DFT results

In₂ZnO₂F₄ [P4₂/mnm] / G₀W₀@r2SCAN / electrons' onset of fast impact ionisation by G0W0 13.1 eV / calculated band gap by G0W0, as the ionisation rates use it 3.98 eV / holes' onset of fast impact ionisation by G0W0 12.6 eV / lifetime of electrons 15 eV above the conduction bottom by G0W0 5.25 fs